{"formula": "MnFeSi", "sg": "P-62m", "xc": "DFT-PBEsol", "calculated band gap Eg [eV]": 0.00}
{"formula": "RhCu4Al5", "sg": "P4/m", "case": "(110) surface plane, 18.6 Å slab", "xc": "DFT-HSE06", "remark": "doubtful: it includes the strain energy of another functional's geometry", "E_surf [J/m^2]": 1.55}
{"formula": "ordered MgS0.6Se0.4", "sg": "Immm", "xc": "MS2", "hole conductivity effective mass (directional harmonic mean) [m₀]": 0.604}
{"formula": "La5NS4", "sg": "R-3m", "xc": "DFT-r2SCAN", "formation enthalpy [eV atom⁻¹]": -2.26}
{"formula": "YMg15C16N32", "sg": "R-3m", "xc": "HISS", "calculated largest Eg near the Fermi energy [eV]": 5.315, "calculated occupied-unoccupied gap [eV]": 0.000}
{"formula": "Y2TiPt3Al4", "sg": "P-4m2", "case": "neutral yttrium-on-platinum antisite (5-fold site), calculated in a cell of 30 atoms", "xc": "optB88-vdW", "density of electronic states g(E) within roughly 0.4 eV on either side of the Fermi level [states/eV per atom]": 0.626}
{"formula": "MgAg2Cu", "sg": "I-4m2", "xc": "DFT-HSE06", "density of electronic states g(E) within roughly 0.4 eV on either side of the Fermi level [states/eV per atom]": 0.241}
{"formula": "VAu8", "sg": "I4/mmm", "case": "(001) surface, 4.0 Å film", "xc": "HSE12s", "remark": "not the ground state", "calculated band gap Eg [eV]": 0.00}